{"compound": "KTmS2", "space_group": "R-3m", "method": "r2SCAN+rVV10", "formation energy from the elements [eV per atom]": -2.21}
{"compound": "Zn4O3Se", "space_group": "I-42m", "method": "r2SCAN", "formation energy from the elements [eV per atom]": -1.32}
{"compound": "Bi3O5", "space_group": "C2/m", "method": "r2SCAN", "formation energy from the elements [eV per atom]": -1.15}
{"compound": "cubic Ba₃Ta₄O₁₂", "space_group": "No. 229", "method": "r2SCAN", "formation energy from the elements [eV per atom]": -3.21}
{"compound": "rhombohedral BaSn₃O₄", "space_group": "No. 160", "method": "r2SCAN", "formation energy from the elements [eV per atom]": -1.70}
{"compound": "CaGe2O5", "space_group": "P-1", "method": "HSE06", "formation energy from the elements [eV per atom]": -2.15}
{"compound": "ZrNi2Be3", "space_group": "P6/mmm", "method": "r2SCAN+rVV10", "formation energy from the elements [eV per atom]": -0.44}
{"compound": "rhombohedral Ho₂Co₁₅Ni₂", "space_group": "No. 166", "method": "r2SCAN", "formation energy from the elements [eV per atom]": -0.09}
{"compound": "monoclinic Rb₂W₂O₇", "space_group": "No. 14", "method": "r2SCAN", "formation energy from the elements [eV per atom]": -2.39}
{"compound": "rock-salt CaTe", "method": "r2SCAN+rVV10", "formation energy from the elements [eV per atom]": -1.93, "experimental value": "formation enthalpy -263.6 kJ/mol (B1, 298.15 K)"}
{"compound": "hexagonal Zr₉Cr₄Fe", "space_group": "No. 194", "method": "r2SCAN", "formation energy from the elements [eV per atom]": 0.06}
{"compound": "Cu2SiSeS2", "space_group": "Imm2", "method": "r2SCAN+rVV10", "formation energy from the elements [eV per atom]": -0.49}
{"compound": "tetragonal La₃Nb₂N₆", "space_group": "No. 139", "method": "optB86b-vdW", "formation energy from the elements [eV per atom]": -1.53}
{"compound": "Mn4Fe2Ga3", "space_group": "P-3m1", "method": "r2SCAN", "formation energy from the elements [eV per atom]": -0.13}
{"compound": "tetragonal AgMg₂AlTe₄", "space_group": "No. 121", "method": "r2SCAN", "formation energy from the elements [eV per atom]": -0.74}
{"compound": "orthorhombic Hf₄FeN₂", "space_group": "No. 63", "method": "r2SCAN", "formation energy from the elements [eV per atom]": -1.18}